Computed values

## amorphous InGaZnO4, Ga atom (bonded to 4 O; 2.60 Å from the defect) at interstitial H (charge +1; as a hydroxyl; nearest metals Ga at 2.4 Å, Ga at 2.6 Å, In at 2.7 Å, In at 2.8 Å and In at 2.8 Å)
r2SCAN meta-GGA results
remark: such values missed their lab check; a learned potential made the glass
C_Q (e²qQ/h) of ⁷¹Ga: -8.7 MHz
EFG tensor asymmetry: 0.56

## gaseous PI, name: phosphorus monoiodide
ωB97M-V//ωB97X-D3(BJ) results
remark: not checked against measurements
vertical IP: 8.64 eV
adiabatic IP: 8.57 eV
vertical EA: 1.36 eV
adiabatic electron affinity EA_ad: 1.48 eV
anion vertical detachment energy: 1.53 eV